According to r2SCAN, Zr2TaIn in P4/mmm has an occupation n_5p per In atom of 2.4 and an occupied In 5p band centre relative to E_F of -2.23 eV.

According to r2SCAN+rVV10, Sn2AsSe4 in #9 has an occupation n_4p per Se atom of 4.4 and an occupied Se 4p band centre relative to E_F of -3.07 eV.

According to r2SCAN, Al7La2 in #164 has an occupation n_5d per La atom of 2.4, an occupied La 5d band centre relative to E_F of -2.31 eV, an occupation n_4f per La atom of 0.2, an occupied La 4f band centre relative to E_F of -1.50 eV, an occupation n_3p per Al atom of 2.1 and an occupied Al 3p band centre relative to E_F of -3.22 eV.

At the r2SCAN level, Zn2CoSc8 in #12 shows an occupation n_3d per Sc atom of 2.0, an occupied Sc 3d band centre relative to E_F of -1.32 eV, an occupation n_3d per Co atom of 7.9, an occupied Co 3d band centre relative to E_F of -2.11 eV, an occupation n_3d per Zn atom of 9.9 and an occupied Zn 3d band centre relative to E_F of -7.36 eV.

At the r2SCAN level, Er2Mg2Ru in I4/mmm shows an occupation n_5d per Er atom of 2.2, an occupied Er 5d band centre relative to E_F of -1.88 eV, an occupation n_4d per Ru atom of 7.4 and an occupied Ru 4d band centre relative to E_F of -2.02 eV.

According to r2SCAN, AuZrMg in #189 has an occupation n_4d per Zr atom of 3.2, an occupied Zr 4d band centre relative to E_F of -1.77 eV, an occupation n_5d per Au atom of 9.6 and an occupied Au 5d band centre relative to E_F of -5.36 eV.

According to r2SCAN, ZrLaF7 in #4 has an occupation n_2p per F atom of 5.5 and a normalized first moment of the occupied F 2p projected density of states about the VBM of -1.37 eV.

At the r2SCAN level, Sn3Al2La3 in #63 shows an occupation n_5d per La atom of 2.2, an occupied La 5d band centre relative to E_F of -1.82 eV, an occupation n_4f per La atom of 0.1, an occupied La 4f band centre relative to E_F of -1.44 eV, an occupation n_3p per Al atom of 2.0 and an occupied Al 3p band centre relative to E_F of -3.19 eV.

According to r2SCAN, CdPt2LiH in #123 has an occupation n_5d per Pt atom of 9.2, an occupied Pt 5d band centre relative to E_F of -3.15 eV, an occupation n_4d per Cd atom of 10, an occupied Cd 4d band centre relative to E_F of -8.97 eV, an occupation n_1s per H atom of 1.1 and an occupied H 1s band centre relative to E_F of -7.73 eV.

According to r2SCAN, Be4Pt5Ca2 in #69 has an occupation n_5d per Pt atom of 9.0 and an occupied Pt 5d band centre relative to E_F of -3.76 eV.

According to r2SCAN+U, FeTaO4 in C2/m has an occupation n_3d per Fe atom of 5.6, a normalized first moment of the occupied Fe 3d projected density of states about the VBM of -5.48 eV, an occupation n_5d per Ta atom of 2.3, a normalized first moment of the occupied Ta 5d projected density of states about the VBM of -3.76 eV, an occupation n_2p per O atom of 5.0 and a normalized first moment of the occupied O 2p projected density of states about the VBM of -2.58 eV.

At the r2SCAN level, Al4Zn3Ba2Ge in #115 shows an occupation n_5p per Ba atom of 5.9, an occupied Ba 5p band centre relative to E_F of -13.33 eV, an occupation n_3d per Zn atom of 10, an occupied Zn 3d band centre relative to E_F of -7.36 eV, an occupation n_3p per Al atom of 2.8 and an occupied Al 3p band centre relative to E_F of -2.53 eV.